1. polar orthorhombic hafnia (Pca2_1, no. 29), Mg at the Hf position (Mg_Hf), charge -1, spin 1/2, about C1 symmetry, nucleus: Hf with 7 O at 2.02 to 2.24 Å, 2.24 Å from the atom with the most spin: HSE06 (remark: this charge is never the stable one; the electron may be partly the host's own; the isotropic part lacks core polarization) ¹⁷⁷Hf isotropic hyperfine parameter a_iso -16.0 MHz, ¹⁷⁷Hf anisotropic hyperfine parameter b (A∥ = a + 2b) 0.33 MHz